First-principles data

Within r2SCAN+rVV10, Fe<sub>2</sub>Se<sub>3</sub>V (P2<sub>1</sub>/m) is found to have a non-dispersion part of the exfoliation energy of 3.9 meV/Å². Nb3Te4Se2 (C2/m) was studied in r2SCAN+rVV10, where its non-dispersion part of the exfoliation energy equals 9 meV/Å². SeSi (Pnma) was studied in r2SCAN+rVV10, where its non-dispersion part of the exfoliation energy equals 14.2 meV/Å². Within r2SCAN+rVV10, InTaO3 (R-3) is found to have a non-dispersion part of the exfoliation energy of 4.9 meV/Å². Ta<sub>2</sub>Te<sub>3</sub> (C2/m) was studied in r2SCAN+D4, where its non-dispersion part of the exfoliation energy equals 5.2 meV/Å². Within r2SCAN+rVV10, Ge<sub>3</sub>O<sub>9</sub>Sb<sub>2</sub> (P6<sub>3</sub>/m) is found to have a non-dispersion part of the exfoliation energy of 27.6 meV/Å². Within r2SCAN+rVV10, BiO<sub>5</sub>Ru (P1) is found to have a non-dispersion part of the exfoliation energy of 4 meV/Å². NbSe<sub>3</sub> (P2<sub>1</sub>/m) was studied in r2SCAN+rVV10, where its non-dispersion part of the exfoliation energy equals 5.5 meV/Å². Nb<sub>5</sub>Se<sub>2</sub> (I4/mmm) was studied in r2SCAN+rVV10, where its non-dispersion part of the exfoliation energy equals 8.1 meV/Å². 1T-CrTe<sub>2</sub> (P-3m1) was studied in r2SCAN+rVV10, where its non-dispersion part of the exfoliation energy equals 11.4 meV/Å².